First-principles data

When a neutral Y vacancy (17-fold site) in Y3Ru2Al9 [Immm] (42-atom cell, from the pure elements) is calculated with TPSS (remark: doubtful: it includes the strain energy of another functional's geometry), the formation energy E_f is 4.46 eV.
We ran r2SCAN+SOC on a neutral Ta-site vacancy (site 2 of 4) in trigonal V2Ta4C3 [P3m1, no. 156] (36 atoms per supercell, pure elements as reference) and found that its formation energy E_f is 5.00 eV.
We ran GGA-PBEsol on a neutral Sn interstitial in BaCuSn [P-6m2] (24-atom cell, from the pure elements) and found that its formation energy E_f is -0.15 eV.
When a neutral O-site vacancy in orthorhombic lead palladium oxide (PbPdO2) [Imma, no. 74] (32 atoms per supercell, pure elements as reference) is calculated with HSE (remark: doubtful: it includes the strain energy of another functional's geometry), the formation energy E_f is 2.84 eV.
We ran GGA-PBEsol on a neutral Ga-site vacancy (next to 8 Ga and 4 Sc) in tetragonal Ga10NiCoSc2 [P4/mmm, no. 123] (28 atoms per supercell, pure elements as reference) and found that its formation energy E_f is 1.20 eV.
When a neutral Sb-on-As antisite in B4PAsSb2 [I-42m] (32-atom cell, from the pure elements) is calculated with r²SCAN, the formation energy E_f is 0.69 eV.
When a neutral Si-on-Al antisite in SrAlSiN3 [P21] (48-atom cell, from the pure elements) is calculated with PET-OMat-S (machine-learned potential), the formation energy E_f is 0.48 eV.
When a neutral Pd vacancy (site 2 of 3) in Fe4PtPd3 [Pmma] (32-atom cell, from the pure elements) is calculated with GGA-PBEsol, the formation energy E_f is 2.20 eV.
We ran DFT-LDA on a neutral Zr-site vacancy in a sheet of SnZrS4 (36 atoms per supercell, pure elements as reference) (remark: doubtful: it includes the strain energy of another functional's geometry) and found that its formation energy E_f is 6.62 eV.
When a neutral Zn vacancy (site 1 of 2) in CuZn2GaSe4 [R3m] (32-atom cell, from the pure elements) is calculated with r²SCAN, the formation energy E_f is 1.79 eV.
When a neutral Se-site vacancy (next to 3 Ga and 3 In) in monoclinic GaIn4Te3Se2 [Cm, no. 8] (30 atoms per supercell, pure elements as reference) is calculated with mBEEF (remark: doubtful: it includes the strain energy of another functional's geometry), the formation energy E_f is 1.11 eV.
When neutral Mn on the Co site (next to 4 B, 7 Co and 4 Mn) in orthorhombic Co3MnB2 [Fmm2, no. 42] (36 atoms per supercell, pure elements as reference) is calculated with r²SCAN (remark: doubtful), the formation energy E_f is -0.10 eV.